compound & system & theory & remark & result \\
\hline
aqueous cleavage of the Si-O bond of SiH2(OSiH3)-OSiH3 (a cluster model of hydrogen silsesquioxane) by water (helped by H3PO4) & with 3 extra explicit water molecules and 1 M etchant, via an associative route & r²SCAN-D4/SMD//B3LYP-D4 & this method missed its lab check; the change with temperature is unreliable & log10 of the pseudo-first-order Eyring rate constant per bond in s⁻¹ at 80 °C and 1 mol/L etchant 1.3; log10 of the pseudo-first-order Eyring rate constant per bond in s⁻¹ at 160 °C and 1 mol/L etchant 1.5 \\
initially bare GaN(10-10), after replacing 4.1 N per nm² by 3 Cl each & reaction N(surface) + 3/2 Cl2(g) → 3 Cl(surface) + 1/2 N2(g), 0.99 nm² cell & RPBE//r²SCAN+rVV10 & not checked against measurements; a rebuilt layer, which a real surface needn't reach & coverage-averaged reaction energy, 0 → this coverage -4.39 eV \\